First-principles data

Task: estimate the DFT-PBE result for AlHf (No. 187).
Answer: density of states within about 0.2 eV of the Fermi level 1.121 states/eV per atom and mean Fermi velocity 3.637 10⁵ m/s

Q: What does DFT-r2SCAN give for a (110) slab of tiemannite (HgSe) (19.9 Å thick film) (remark: doubtful: it includes the strain energy of another functional's geometry)?
A: The surface energy is 0.19 J/m².